{"compound": "PdNiPt4Ir6", "space_group": "No. 2", "method": "vdW-DF2", "remark": "doubtful: it includes the strain energy of another functional's geometry", "energy relative to the composition-weighted average of Ir3Pt2Ni and Ir3Pt2Pd in their C2/m forms [meV/atom]": 3.116}